formula  symmetry  functional  result
triclinic Mg3Al4Hf(HPO4)4(PO4)4·8H2O  P1, triclinic  r2SCAN  calculated density 2.77 g/cm^3; energy relative to the most stable decomposition products 77 meV atom⁻¹; cohesive energy (E_coh) 4.89 eV atom⁻¹
monoclinic Bi2OF4  C2/c, monoclinic  r2SCAN+rVV10  calculated density 8.84 g/cm^3; energy relative to the most stable decomposition products -5 meV atom⁻¹; cohesive energy (E_coh) 4.01 eV atom⁻¹
rhombohedral Au4MgSc3  R-3m, rhombohedral  r2SCAN  calculated density 10.39 g/cm^3; energy relative to the most stable decomposition products -4 meV atom⁻¹; cohesive energy (E_coh) 4.24 eV atom⁻¹; density of states at the Fermi level 0.48 per eV per atom
triclinic RbSbSe2  P-1, triclinic  r2SCAN  calculated density 4.46 g/cm^3; energy relative to the most stable decomposition products -24 meV atom⁻¹; cohesive energy (E_coh) 2.91 eV atom⁻¹